formula; case; theory; remark; result
Al at the Σ9 (221)[1-10] symmetric tilt boundary in face-centred cubic Cu; 1.3 solute atoms per nm²; RPBE; "the same calculation in r2SCAN missed its lab check; the solute's site lies off the boundary plane"; lowest segregation energy E_seg,min with respect to the most stable solute site in bulk Cu (negative if bound) -0.01 eV
O diffusion along the coincidence interface of Cu(111) with bcc Ta(110); matched at 14:10 surface cells, rotated by 10.2°, Ta strained by 3.1% and -2.7%; PBEsol; "the same calculation in r2SCAN missed its lab check; an idealized interface"; E_segr vs the solute in its ground-state site in bulk Cu (<0 = bound) -4.30 eV